Computed values

Crystal  Symmetry  Functional  Fröhlich-model mass m* of valence-band holes [m_0]  Electron effective mass in the Fröhlich model [m_0]
gahnite (zinc aluminate)  -  r²SCAN  2.2  0.38
silver zinc aluminum telluride (AgZn₂AlTe₄)  I-42m  r²SCAN  0.43  0.13